Co2Ru2MoTa (#44) by r2SCAN -> mean density of states in a window of roughly ±0.2 eV centred on E_F 0.971 states/eV per atom, spin polarization around the Fermi energy -3.65 %, largest on-site spin moment 1.550 μ_B